PET-OMAD-S (machine-learned potential) predicts that InAlN2 (C2/m) has a formation energy of -0.44 eV/atom.
r2SCAN+D3(BJ) gives In<sub>2</sub>AlGaSe<sub>6</sub> (R3m, rhombohedral) an electron effective mass of 0.16 m_e.
DFT-HSE06 predicts that a sheet of Mo2S2SeTe (+0.8% biaxial strain in its plane) has a computed smallest direct gap of 1.833 eV, an energy relative to the unstrained cell of 1.737 meV/atom and a mean in-plane stress, positive in tension of 1.209 N/m.
DFT-PBEsol gives ScAu<sub>2</sub>Zn (Fm-3m, cubic) a formation energy of -0.63 eV/atom.
MACE-MPA-0 (machine-learned potential) gives Ca<sub>2</sub>PtO<sub>4</sub> (Cmmm, orthorhombic) a formation energy of -2.19 eV/atom.
DFT-HSE06 predicts that Cs<sub>2</sub>SF<sub>2</sub>Br<sub>4</sub> (I4/mmm, tetragonal) has a computed smallest direct gap of 2.646 eV and a hole mass (harmonic mean over directions) of 1.482 m_e.
MS1 predicts that ThSnTe<sub>3</sub> (P2<sub>1</sub>/m, monoclinic) has a formation energy of -0.82 eV/atom.
PET-OMat-S (machine-learned potential) gives CrPt<sub>7</sub> (Fm-3m, cubic) a longitudinal speed of sound in a polycrystal of 3.736 km/s, a transverse speed of sound in a polycrystal of 1.695 km/s and an elastic Debye temperature of 229.4 K.
DFT-PBEsol gives Zr<sub>6</sub>MoWN<sub>12</sub> (Cm, monoclinic) (+0.5% uniaxial strain along [010]) an electron effective mass of 0.89 m_e.
PET-OMat-S (machine-learned potential) predicts that Ca<sub>2</sub>Pd<sub>4</sub>AgSb<sub>3</sub> (P-4m2, tetragonal) has a shear modulus (Hill average) of 13.21 GPa, a Young's modulus (Hill average) of 37.54 GPa, an elastic constant C11 of 97.73 GPa, an elastic constant C12 of 56.45 GPa, an elastic constant C13 of 79.17 GPa and an elastic constant C33 of 114.5 GPa.
EAM (force field) predicts that Fe<sub>5</sub>Pt<sub>4</sub>Pd (Pmmm, orthorhombic) has a volume of 12.9 Å³/atom.
DFT-PBEsol predicts that wurtzite-stannite Cu2ZnGeS4 (Pmn21) has an electron effective mass of 0.13 m_e.
PET-OMAD-S (machine-learned potential) gives CaLaAuGa (F-43m, cubic) (remark: without LO-TO splitting) a highest zone-center phonon of 169 cm-1.
DFT-HSE06 gives MoAl12 (Im-3) a density of states within about 0.4 eV of the Fermi level of 0.249 states/eV per atom.
PBEsol+DMFT predicts that tetragonal SrCuO<sub>2</sub> (+1.5% uniaxial strain along [001], other dimensions held) has a largest lasting moment of a d shell in the paramagnet of 0.164 μB, a largest instantaneous moment of a d shell of 0.750 μB and a mass enhancement of the quasiparticles of 1.603.
SevenNet-0 (machine-learned potential) predicts that CoPtCu<sub>2</sub>Al<sub>4</sub> (P4mm, tetragonal) has a shear modulus (Hill average) of 18.39 GPa, a Young's modulus (Hill average) of 52.81 GPa, an elastic constant C11 of 149.7 GPa, an elastic constant C12 of 140.0 GPa, an elastic constant C13 of 131.6 GPa and an elastic constant C33 of 140.9 GPa.
rVV10 gives CSe2 (P42/mnm) (remark: doubtful) an electron effective mass of 0.82 m_e.
DFT-r2SCAN gives RbTe (P-62m, hexagonal) (at 1 GPa) a volume of 45.4 Å³/atom.
SCAN gives HfZr2In (P4/mmm) (remark: doubtful) a mean Fermi velocity of 3.186 10⁵ m/s.
DFT (LDA) gives Ti4GaC2O (P-6m2) (remark: doubtful: it includes the strain energy of another functional's geometry) a formation energy of -1.44 eV/atom.
DFT-HSE06 gives V<sub>2</sub>PdAuS<sub>4</sub> (P-3m1, trigonal) a computed band gap of 0.00 eV.
In the lab, B (amorphous) shows a smallest direct gap of 1.38 eV (film, from spectral dependence of imaginary permittivity, optical constants). DFT (LDA) gives alpha-elemental boron (R-3m, rhombohedral) (+1.6% uniaxial strain along [11-20], other dimensions held) a computed smallest direct gap of 1.935 eV.
r2SCAN+D3(BJ) predicts that VTiMoS6 (P3m1) has a volume of 18.0 Å³/atom.
SevenNet-l3i5+D3(BJ) (machine-learned potential) predicts that Zn<sub>4</sub>HfGeO<sub>8</sub> (C2/m, monoclinic) has a shear modulus (Hill average) of 54.50 GPa, a Young's modulus (Hill average) of 146.4 GPa, a Poisson's ratio (Hill average) of 0.344, a longitudinal speed of sound in a polycrystal of 5.842 km/s, a transverse speed of sound in a polycrystal of 2.852 km/s and an elastic Debye temperature of 424.5 K.
In the lab, unstrained Fe2O3 (hematite, R-3c) shows a band gap of 2.2 eV (direct). PBEsol+DMFT gives Rh2O3(II)-type iron sesquioxide (Pbcn, orthorhombic) (-1.5% biaxial strain in the (100) plane) a computed band gap of 3.83 eV.
MACE-MPA-0 (machine-learned potential) predicts that TiW<sub>3</sub>Si<sub>2</sub>C<sub>6</sub> (P3m1, trigonal) has a lowest optical phonon at the zone centre (negative if imaginary) of -34.06 cm⁻¹.
HSE12s predicts that WGe<sub>2</sub> (tungsten digermanide) (I4/mmm, tetragonal) (+2.4% biaxial strain in the (110) plane, other dimensions held) has a density of states within about 0.2 eV of the Fermi level of 0.147 states/eV per atom, an energy relative to the unstrained cell of 26.72 meV/atom and a mean in-plane stress, positive in tension of 11.21 GPa.
DFT-HSE06 gives H<sub>8</sub>Ni<sub>3</sub>P<sub>2</sub>O<sub>12</sub> (P2<sub>1</sub>/c, monoclinic) a magnetic moment of 0.24 μB/atom.
evGW0@r2SCAN predicts that GeAsS<sub>3</sub> (C2/m, monoclinic) has a computed band gap of 2.45 eV.
DFT-PBEsol gives Sr<sub>2</sub>Cu<sub>2</sub>ZrSe<sub>5</sub> (C2/m, monoclinic) (+1.5% uniaxial strain along [010]) (remark: doubtful: the gap is so narrow that the bands may be crossed or inverted) a computed smallest direct gap of 0.224 eV.
DFT-r2SCAN gives CoNi<sub>2</sub>Cu<sub>2</sub>Al<sub>5</sub> (P4mm, tetragonal) a lattice constant a of 2.914 Å, a lattice constant c of 14.30 Å, a density of 5.998 g/cm³ and a mean distance to the nearest neighbour of 2.489 Å.
Experimentally, In2Se (phase not stated) at ambient pressure has a density of 6.17 g/cm³. DFT-PBEsol predicts that In<sub>2</sub>Se (diindium selenide) (Fmm2, orthorhombic) (at 4.5 GPa) has a lattice constant a of 4.632 Å, a lattice constant b of 10.95 Å, a lattice constant c of 5.371 Å, a density of 7.527 g/cm³, a mean distance to the nearest neighbour of 2.875 Å and a shortest distance from In to its first shell of neighbours of 2.875 Å.